orthorhombic GaB₃Sb₂P₂ in Cmm2; PW91 (remark: doubtful: it includes the strain energy of another functional's geometry); mixing enthalpy with respect to P-43m GaB₃P₄ and P-43m GaB₃Sb₄ 111.8 meV atom⁻¹
monoclinic BiSbSeTe₂ in P2/m, freestanding sheet, 3 layers; HSE03; calculated smallest valence-to-conduction band gap at the same k-point 0.599 eV